Computed values

When SrIr2Ge2 (space group I4/mmm) is calculated with DFT-LDA, the calculated electronic band gap is 0.00 eV. When AuCo2Te4 (space group C2/m, #12) is calculated with r2SCAN+rVV10, the formation energy is -0.04 eV/atom. We ran r2SCAN+rVV10 on In4GeAs2S (space group I-4, #82) and found that its average volume per atom is 27.8 Å^3/atom. We ran HSE06 hybrid DFT on MoTaCa2O6 (space group P21/m, #11) and found that its calculated electronic band gap is 2.24 eV. When ordered CuGaSe1.5S0.5 (space group C2, #5) is calculated with HSE06 hybrid DFT, the minimum site-exchange energy of two unlike atoms is 1.15 eV. We ran r2SCAN meta-GGA on NiCo2Ge2 (space group Pmma, #51) and found that its average volume per atom is 12.3 Å^3/atom. When L10 NiCu (space group P4/mmm) is calculated with r2SCAN meta-GGA, the net magnetic moment μ is 0.18 μB per atom. We ran HSE06 hybrid DFT on CdInAsS (space group R3m) and found that its calculated electronic band gap is 0.87 eV.